DFT results

compound & case & theory & remark & out-of-plane strain ε_⊥ for the (001) orientation [%] \\
\hline
litharge (PbO) & -0.5% (001) biaxial strain & PBE+D3(BJ) & doubtful & 0.533 \\